Zn₂PdTa (P4/mmm) / PBEsol / bulk modulus: 169 GPa
Ta4CuTe4Se4 (I-4m2), neutral Te vacancy, 26-atom cell, from the pure elements / r2SCAN+D3(BJ)-ATM+SOC (remark: doubtful: it includes the strain energy of another functional's geometry) / formation energy: 2.2 eV
AgNbSe3 (Cmcm), (100) surface, 6.9 Å film / GAM / ionization energy: 5.3 eV
AlCuNiCo (F4̄3m), Sn_{Al} defect, substituted fraction x = 1/8 / r2SCAN / density of states within about 0.4 eV of the Fermi level: 0.753 states/eV per atom